DFT results

Crystal  Symmetry  Theory  Atomic volume [Å³ per atom]
Cd₄HgS₄Te  Imm2, #44  Stillinger-Weber (force field)  26.5
Ba2InO3F  P4/nmm  HSE06  17.3